Computed values

- Ge2Ni2PdPt (P4mm, no. 99): DFT (r2SCAN) bulk resistivity at room temperature 14.3 μΩ-cm
- Al6ScY (P-6m2, no. 187): PET-OMat-S (machine-learned potential) B0 71 GPa
- Ir2NiPt (I-4m2, no. 119): rMS-RPBEl volume 13.4 Å³ per atom
- LiSe2Y (I41/amd, no. 141), lattice parameters set to LiYS2 values: hybrid DFT (HSE06) calculated band gap 2.03 eV
- Mn4STe3 (R3m): BLYP (remark: not the ground state) magnetic moment per atom 2.44 μ_B/atom
- AsGa4Sb3 (P-4m2, no. 115): DFT (PBEsol) B0 54 GPa
- CaH6Pd (R-3m, no. 166): HLE17 calculated min. direct gap 2.799 eV
- Br6In2LaNa (R3, no. 146): WC calculated min. direct gap 3.149 eV
- CuInNi2 (P4/mmm, no. 123): hybrid DFT (HSE06) calculated band gap 0.00 eV
- Ir5Ni (P4/mmm), +2% biaxial strain in the (110) plane, other dimensions held: SevenNet-0 (machine-learned potential) (remark: without LO-TO splitting) highest Γ-point phonon frequency 146 cm-1
- InN5Sc4 (I4/m, no. 87): DFT (PBEsol) lowest zone-centre optic mode frequency (negative when imaginary) 166.0 cm-1, mean electronic dielectric constant ε∞ 10.07, αV/3 (300 K) 8.338 10⁻⁶/K, linear thermal expansivity normal to the c-axis at 300 K 8.284 10⁻⁶/K, αc at 300 K 8.447 10⁻⁶/K, Grüneisen coefficient at a temperature of 300 K 1.828
- SrMg2CuGa (I4mm): hybrid DFT (HSE06) calculated band gap 0.00 eV
- Cu2MgSn2 (C2/m, no. 12): hybrid DFT (HSE06) volume 20.4 Å³ per atom
- GaRuV (I4mm, no. 107): hybrid DFT (HSE06) density of electronic states g(E) within roughly 0.2 eV on either side of the Fermi level 0.280 states/eV per atom, average electron speed at the Fermi level 4.373 10⁵ m/s
- S2Se4Zr3 (P-3m1, no. 164): HSE06+D3(BJ) volume 22.9 Å³ per atom
- BrCs4IO (I4mm, no. 107): hybrid DFT (HSE06) (remark: doubtful: it includes the strain energy of another functional's geometry) enthalpy of formation -1.46 eV per atom
- Ge4NbV4Zr3 (I4mm, no. 107): r²SCAN+D3(BJ)-ATM volume 16.3 Å³ per atom
- Ge2NbTaZr2 (Immm, no. 71), +3% biaxial strain in (001), no Poisson relaxation: PET-OMat-S (machine-learned potential) elastic strain energy 33.10 meV/atom, average in-plane stress (σxx + σyy)/2 (tensile > 0) 8.618 GPa
- AuBaCaLa2 (P4/mmm, no. 123): DFT (PBEsol) density of electronic states g(E) within roughly 0.2 eV on either side of the Fermi level 1.411 states/eV per atom, Voigt–Reuss–Hill shear modulus 14.05 GPa, Hill Young's modulus EH 36.77 GPa, c11 61.96 GPa, c12 29.67 GPa, c13 12.96 GPa
- Mo4Nb3W2 (P-3m1, no. 164): DFT (PBEsol) (remark: doubtful) density of electronic states g(E) within roughly 0.2 eV on either side of the Fermi level 0.546 states/eV per atom
- F4N2Ta (P-1, no. 2), lattice parameters set to VN2F4 values: DFT-LDA density of electronic states g(E) within roughly 0.2 eV on either side of the Fermi level 0.071 states/eV per atom
- Ti4Mo3Cu (Pmmm): hybrid DFT (HSE06) calculated band gap 0.00 eV
- CoNiO2 (R-3m, no. 166): DFT (r2SCAN) calculated band gap 0.00 eV
- Ru2YZn3 (Cmmm, no. 65): DFT (PBEsol) θD from elastic constants 345.7 K
- Hf2OTi2 (P4/mmm, no. 123), lattice parameters set to Hf2Zr2O values: hybrid DFT (HSE06) calculated band gap 0.00 eV
- Ba2CaO3 (C2/c, no. 15), +1.2% [001]/[010] shear strain: DD-r²SCANH calculated band gap 5.69 eV
- CaI6MgV (P312, no. 149), ε_biax = -1% in the (0001) plane: r²SCAN+D3(BJ) magnetic moment per atom 0.33 μ_B/atom
- cubic cadmium monosulfide (F-43m, no. 216), +4.5% [110]/[001] shear strain: GW (G0W0 from r²SCAN) calculated min. direct gap 2.133 eV; vs observed: unstrained CdS (sphalerite, F-43m): band gap 2.42 eV (298 K)
- BiIn2O6Sb (Pmn21, no. 31), [001] axis strained uniaxially by +1%: hybrid DFT (HSE06) calculated band gap 3.12 eV
- CdFe2Ti8Zn (I4/mmm, no. 139): SevenNet-0 (machine-learned potential) (remark: doubtful: it relaxed to a cell whose proportions differ from the given one's by over 8%) frequency of the highest optical mode at Γ in the computed cell 256.8 cm-1, energy relative to the composition-weighted average of Ti4FeZn and Ti4FeCd in their P4/mmm forms 9.264 meV/atom
- BaGaSi (Pmmm, no. 47): MACE-MPA-0 (machine-learned potential) volume 26.8 Å³ per atom
- BaNSn (P42/mmc, no. 131): DFT (PBEsol) enthalpy of formation -0.29 eV per atom